Simulation summary

Mg2YCu2Ge2 [No. 166]
functional: DFT (r2SCAN)
density of states within about 0.4 eV of the Fermi level: 0.201 states/eV per atom

Mg2Ir5GaB2 [No. 127], Co-for-Ir substitution (CoIr) (4-fold site), 1/20 substitution
functional: DFT (r2SCAN)
remark: doubtful
density of states within about 0.4 eV of the Fermi level: 0.282 states/eV per atom

CrPd3 [No. 69], neutral vacant Pd site (VPd) (site 1 of 3), 32-atom simulation cell
functional: HSEsol
density of states within about 0.4 eV of the Fermi level: 0.548 states/eV per atom
spin polarisation near the Fermi level: -18.51 %
net spin moment of the cell: 2.041 μB
largest spin moment on one atom: 3.710 μB

Pt3Cu4 [No. 146]
functional: r2SCAN+SOC
density of states within about 0.4 eV of the Fermi level: 0.625 states/eV per atom

Fe3Pt4Cu [No. 123]
functional: hybrid DFT (HSE06)
density of states within about 0.4 eV of the Fermi level: 0.427 states/eV per atom
spin polarisation near the Fermi level: -47.72 %
largest spin moment on one atom: 3.546 μB

Hf5Si4 [P-31m], neutral Hf vacancy (8-fold site), 54-atom cell
functional: DFT-PBEsol
density of states within about 0.4 eV of the Fermi level: 0.466 states/eV per atom

GeS [Amm2], neutral Ge vacancy (4-fold site), 24-atom cell
functional: HISS
density of states within about 0.4 eV of the Fermi level: 0.171 states/eV per atom

Hf4PtSe6Te4 [No. 156], P-for-Te substitution (PTe) (site 4 of 4), 25% P doping
functional: HSE06+D3(BJ)
density of states within about 0.4 eV of the Fermi level: 0.193 states/eV per atom

α-diplatinum silicide, Pb-for-Pt substitution (PbPt), 1/16 substitution
functional: DFT (r2SCAN)
density of states within about 0.4 eV of the Fermi level: 0.337 states/eV per atom

Sc2ZnGa [No. 225]
functional: DFT (r2SCAN)
density of states within about 0.4 eV of the Fermi level: 0.582 states/eV per atom

La2Au3GaAl4 [No. 115], neutral Al on the La site (AlLa), 30-atom simulation cell
functional: DFT-PBEsol
density of states within about 0.4 eV of the Fermi level: 0.445 states/eV per atom

Sc6P2As3Sb [No. 2]
functional: DFT (LDA)
density of states within about 0.4 eV of the Fermi level: 0.175 states/eV per atom

La2Pd3AuSb4 [No. 115], neutral vacant Sb site (VSb) (site 1 of 3), 30-atom simulation cell
functional: HSE12s
density of states within about 0.4 eV of the Fermi level: 0.312 states/eV per atom

Fe7Co [Pmmm], Au substituting for Co, 1 in 4
functional: DFT (r2SCAN)
density of states within about 0.4 eV of the Fermi level: 0.551 states/eV per atom
spin polarisation near the Fermi level: -44.72 %
net spin moment of the cell: 78.68 μB
largest spin moment on one atom: 2.807 μB

ordered Hf0.75Zr0.25Fe [No. 123]
functional: hybrid DFT (HSE06)
density of states within about 0.4 eV of the Fermi level: 0.136 states/eV per atom

MnFeGa12 [No. 38]
functional: optB86b-vdW
density of states within about 0.4 eV of the Fermi level: 0.393 states/eV per atom

Fe2Co3Pt5 [No. 123], Ir-for-Pt substitution (IrPt) (site 1 of 3), 5% Ir doping
functional: DFT-PBEsol
density of states within about 0.4 eV of the Fermi level: 1.088 states/eV per atom
spin polarisation near the Fermi level: -42.72 %
net spin moment of the cell: 52.9 μB
largest spin moment on one atom: 2.902 μB

Au7AgIn2Sb2 [No. 12], P-for-Sb substitution (PSb), 1/4 substitution
functional: GAM
density of states within about 0.4 eV of the Fermi level: 0.407 states/eV per atom

CoNi2Cu5 [Pm], neutral Cu vacancy (next to 10 Cu and 2 Ni), 32-atom cell
functional: HISS
remark: doubtful: the cells may be in different spin or electronic states, so their differences needn't come from the stated change
density of states within about 0.4 eV of the Fermi level: 0.217 states/eV per atom
spin polarisation near the Fermi level: -8.56 %
net spin moment of the cell: 14.29 μB
largest spin moment on one atom: 1.916 μB

LaNiO3 [No. 167], Br-for-O substitution (BrO), 1/24 substitution
functional: hybrid DFT (HSE06)
remark: doubtful: the cells may differ in a second way, such as a distortion that only some of them made, so their differences needn't come from the stated change
density of states within about 0.4 eV of the Fermi level: 0.050 states/eV per atom
largest spin moment on one atom: 1.525 μB

Sc4CP2 [No. 55]
functional: hybrid DFT (HSE06)
density of states within about 0.4 eV of the Fermi level: 0.525 states/eV per atom

A15 V3Ir [No. 223], Pb-for-Ir substitution (Pb_Ir), 25% Pb doping
functional: DFT (r2SCAN)
density of states within about 0.4 eV of the Fermi level: 0.946 states/eV per atom

VNi3Se4 [No. 215], Cr-for-Ni substitution (Cr_Ni), 1/12 substitution
functional: BEEF-vdW
density of states within about 0.4 eV of the Fermi level: 0.786 states/eV per atom
spin polarisation near the Fermi level: -4.75 %
net spin moment of the cell: 0.680 μB
largest spin moment on one atom: 1.776 μB

Hf2Ta3VC6 [C2/m]
functional: DFT-PBEsol
density of states within about 0.4 eV of the Fermi level: 0.324 states/eV per atom
shear modulus (Hill average): 215.3 GPa
Young's modulus (Hill average): 521.0 GPa
Poisson's ratio (Hill average): 0.210
longitudinal speed of sound in a polycrystal: 6.757 km/s
transverse speed of sound in a polycrystal: 4.094 km/s

NaCl-type indium monophosphide, Ag-for-In substitution (AgIn), 6.25% Ag doping
functional: r2SCAN+SOC
density of states within about 0.4 eV of the Fermi level: 0.423 states/eV per atom

Ba2ZnAl2 [No. 12], Au-for-Zn substitution (AuZn), 1/7 substitution
functional: BEEF-vdW
density of states within about 0.4 eV of the Fermi level: 0.779 states/eV per atom

Si2CGe [No. 8], neutral Ge on the Si site (GeSi) (site 8 of 8), 48-atom simulation cell
functional: r2SCAN+SOC
density of states within about 0.4 eV of the Fermi level: 0.147 states/eV per atom

La3Cu8Zn [No. 156], neutral Zn on the Cu site (ZnCu) (next to 6 Cu, 5 La and 1 Zn), 36-atom simulation cell
functional: DFT-PBEsol
density of states within about 0.4 eV of the Fermi level: 0.570 states/eV per atom

Sc4Pt3Ag [R-3m], neutral Pt vacancy (14-fold site), 32-atom cell
functional: DFT (r2SCAN)
density of states within about 0.4 eV of the Fermi level: 0.633 states/eV per atom

Hf3Ge2 [No. 127]
functional: HISS
density of states within about 0.4 eV of the Fermi level: 0.457 states/eV per atom

Sn5Ge2Si3 [Imm2], neutral Sn-on-Ge antisite (site 2 of 2), 30-atom cell
functional: DFT (r2SCAN)
density of states within about 0.4 eV of the Fermi level: 0.090 states/eV per atom

Ag13In3 [No. 38]
functional: DFT (r2SCAN)
remark: doubtful
density of states within about 0.4 eV of the Fermi level: 0.251 states/eV per atom